HISS+SOC run on (010) InLaPo2 surface in Amm2, film 8.9 angstroms in thickness finished: conduction band minimum below the vacuum level = 3.5 eV
LDA run on CsInBr3 in P-1, (001) surface, 8.7 Å film finished: conduction band minimum below the vacuum level = 3.3 eV
LDA run on K3BAs2 in C2/c, (110) surface, 12.6 Å film finished: conduction band minimum below the vacuum level = 2.0 eV
HSE run on BaTa2O6 (barium metatantalate) in P-31m, (11-20) facet, film 8.0 angstroms in thickness finished: conduction band minimum below the vacuum level = 3.0 eV
WC run on (100) TaAgSrS4 surface in P21/m, film 11.8 angstroms in thickness finished: conduction band minimum below the vacuum level = 4.1 eV
BEEF-vdW run on NiBi2F8 in C2/m, sheet, 2 layers (remark: not the ground state) finished: conduction band minimum below the vacuum level = 6.4 eV
MGGAC run on BeP2 in P41212, (001) surface, 12.7 Å film finished: conduction band minimum below the vacuum level = 3.9 eV
SCAN run on In2SiS2Se in P-1, ultrathin sheet, 1L nanosheet finished: conduction band minimum below the vacuum level = 2.9 eV
mBEEF run on γ-H4NBr in P4/nmm, ultrathin sheet, 2-layer finished: conduction band minimum below the vacuum level = 2.6 eV
BLYP+D3 run on AlPS4 (aluminum thiophosphate) in C2/m, ultrathin sheet, 1L nanosheet finished: conduction band minimum below the vacuum level = 3.3 eV
r2SCAN+rVV10 run on Te2As2S in R-3m, ultrathin sheet, 3-layer finished: conduction band minimum below the vacuum level = 4.0 eV
HSE12 run on TaS2H in R3m, ultrathin sheet, 4-layer (remark: doubtful) finished: conduction band minimum below the vacuum level = 3.8 eV
GGA-PBEsol run on (100) CoLaN3 surface in P-1, film 12.1 angstroms in thickness finished: conduction band minimum below the vacuum level = 2.5 eV
r²SCAN run on (110) RhTlFr2F6 surface in Fm-3m, film 13.1 angstroms in thickness finished: conduction band minimum below the vacuum level = 3.0 eV
HSE run on (11-20) Hg2NaKBr6 surface in R-3, film 14.2 angstroms in thickness finished: conduction band minimum below the vacuum level = 3.8 eV
LDA run on (11-20) Ga4InAs2Sb3 surface in R3m, film 4.3 angstroms in thickness finished: conduction band minimum below the vacuum level = 4.0 eV